Calculated properties

ordered Hf₀.₅Zr₀.₅O₂ [Pc], complex of aluminum at the zirconium position and nitrogen at the oxygen position, polar orthorhombic phase, Hf and Zr in alternate (001) planes, charge -1, spin 1/2, on the O site with 1 Hf and 2 Zr at a mean 2.11 Å, about C1 symmetry, nucleus: Zr with 6 O at 2.02 to 2.35 Å and 1 N at 2.25 Å, 2.25 Å from the atom with the most spin by PBEsol on HSE06 geometries (remark: the isotropic part lacks core polarization) → axial ⁹¹Zr hyperfine coupling b (A∥ = a + 2b) -0.82 MHz
monoclinic zirconium oxide, complex of aluminum at the zirconium position and hydrogen in an interstitial position, charge -1, spin 1/2, about C1 symmetry, nucleus: Zr with 7 O at 2.08 to 2.41 Å, with the most spin by HSE06 (remark: hardly checked against measurements for such a metal; this charge is never the stable one; the orbital term is left out, and may be large; the isotropic part lacks core polarization) → axial ⁹¹Zr hyperfine coupling b (A∥ = a + 2b) -10.6 MHz
zirconium orthosilicate [I4₁/amd], complex of a vacant oxygen site and hydrogen in an interstitial position, charge 0, spin 1/2, about Cs symmetry, nucleus: Zr with 7 O at 2.09 to 2.30 Å and 1 H at 2.36 Å, 3.76 Å from the atom with the most spin by DD-PBE0 on HSE06 geometries (remark: hardly checked against measurements for such a metal; this charge is never the stable one; the orbital term is left out, and may be large; the isotropic part lacks core polarization) → axial ⁹¹Zr hyperfine coupling b (A∥ = a + 2b) 6.41 MHz